monoclinic HfO$_{2}$ (space group P2$_{1}$/c, No. 14), barium–niobium defect pair ($\mathrm{Ba_{Hf}}$–$\mathrm{Nb_{Hf}}$), charge -2, spin 1/2, about C1 symmetry, nucleus: O with 1 Nb at 2.06 Å and 2 Hf at 2.07 to 2.13 Å, 2.06 Å from the atom with the most spin by DD-PBE0 on HSE06 geometries => ¹⁷O isotropic hyperfine coupling constant 3.05 MHz, ¹⁷O dipolar hyperfine coupling T (A∥ = a$_{iso}$ + 2T) -3.81 MHz, nuclear quadrupole coupling constant of ¹⁷O 1.98 MHz, local spin population from Voronoi analysis 0.034 electrons